When NaGaSTe (R3m, No. 160) is calculated with DFT (PBEsol), the mass density is 3.549 g/cm^3, the mean nearest-neighbour (NN) spacing is 2.412 angstrom, the a is 4.258 angstrom, the lattice parameter c is 22.57 angstrom and the average distance from the Na site to its 3 nearest neighbors is 2.622 angstrom.
We ran DFT (PBEsol) on K2TlSbBr6 (Fm-3m, No. 225) and found that its mass density is 3.772 g/cm^3, its mean nearest-neighbour (NN) spacing is 3.062 angstrom, its a is 11.59 angstrom and its average distance from the Sb site to its 6 nearest neighbors is 2.771 angstrom.
When 1T-platinum diselenide is calculated with PBE+D3(BJ), the mass density is 9.906 g/cm^3, the mean nearest-neighbour (NN) spacing is 2.527 angstrom, the a is 3.772 angstrom, the lattice parameter c is 4.801 angstrom and the average distance from the Se site to its 3 nearest neighbors is 2.527 angstrom. In the lab, PtSe2 (P-3m1) shows a density of 9.53 g/cm³ and a = 3.732, c = 5.072 Å (CdI2 type).
When Fe3TeO6 (R-3, No. 148) is calculated with DFT (PBEsol) (remark: not the ground state), the mass density is 5.810 g/cm^3, the mean nearest-neighbour (NN) spacing is 1.979 angstrom, the a is 8.248 angstrom, the lattice parameter c is 11.38 angstrom and the average distance from the Fe site to its 6 nearest neighbors is 2.167 angstrom.
We ran DFT (r2SCAN) on B33 HfPt (Cmcm, No. 63) and found that its mass density is 16.73 g/cm^3, its mean nearest-neighbour (NN) spacing is 2.730 angstrom, its a is 3.374 angstrom, its b-axis lattice constant is 10.31 angstrom, its lattice parameter c is 4.265 angstrom and its average distance from the Pt site to its 11 nearest neighbors is 2.926 angstrom.
We ran DFT (PBEsol) on cubic indium phosphide (F-43m, No. 216) (+2% (001) biaxial strain) and found that its mass density is 4.710 g/cm^3, its mean nearest-neighbour (NN) spacing is 2.557 angstrom, its d_min(P–first shell) is 2.557 angstrom, its longest P–X distance (X = first-shell neighbor) is 2.557 angstrom and its out-of-plane strain normal to (001) is -2.279 %. Experiment gives unstrained InP (F-43m) a density of 4.81 g/cm³.
We ran DFT (PBE) on GaInN2 (P3m1, No. 156) and found that its mass density is 6.345 g/cm^3, its mean nearest-neighbour (NN) spacing is 2.017 angstrom, its a is 3.398 angstrom, its lattice parameter c is 5.562 angstrom and its average distance from the In site to its 4 nearest neighbors is 2.144 angstrom.
When CuSe (copper(II) selenide) (P4/nmm, No. 129) is calculated with PBE+D3(BJ), the mass density is 6.543 g/cm^3, the mean nearest-neighbour (NN) spacing is 2.430 angstrom, the a is 3.716 angstrom, the lattice parameter c is 5.237 angstrom and the minimum pair distance r_min around Cu sites is 2.430 angstrom. Measurements on CuSe (klockmannite, P63/mmc) find a density of 6.128 g/cm³ (298 K, X-ray cell volume).
When HfNbTe4 (P2/m, No. 10) is calculated with rev-vdW-DF2, the mass density is 7.782 g/cm^3, the mean nearest-neighbour (NN) spacing is 2.831 angstrom, the a is 6.559 angstrom, the b-axis lattice constant is 3.787 angstrom, the lattice parameter c is 6.716 angstrom and the interaxial angle β in the conventional cell is 90.09 degrees.
We ran DFT (PBE) on rhodochrosite (manganese carbonate) (collinear AFM, moments changing sign from one (0001) plane to the next) and found that its mass density is 3.615 g/cm^3 and its mean nearest-neighbour (NN) spacing is 1.480 angstrom. Measurements on MnCO3 (rhodochrosite, R-3c) find a density of 3.7 g/cm³ (at STP).
When Mg2ZnPd (Fm-3m, No. 225) is calculated with DFT (PBE), the mass density is 5.432 g/cm^3, the mean nearest-neighbour (NN) spacing is 2.797 angstrom, the a is 6.459 angstrom and the average distance from the Zn site to its 8 nearest neighbors is 2.797 angstrom.
We ran rev-vdW-DF2 on VSeTe (P-6m2, No. 187) and found that its mass density is 6.375 g/cm^3, its mean nearest-neighbour (NN) spacing is 2.600 angstrom, its a is 3.444 angstrom, its lattice parameter c is 13.06 angstrom and its average distance from the V site to its 6 nearest neighbors is 2.600 angstrom.